First-principles data

Q: What does DFT-PBEsol give for migration of F along a Σ3 [1-10](111) symmetric tilt grain boundary in fcc-Al (remark: the same calculation in r2SCAN missed its lab check)?
A: The Em of the substitutional F–Al vacancy pair along [1-10] is 0.82 eV, the Em of the substitutional F–Al vacancy pair along [11-2] is 0.82 eV, the fluorine interstitial migration energy in the [1-10] direction is 0.41 eV and the fluorine interstitial migration energy in the [11-2] direction is 0.41 eV.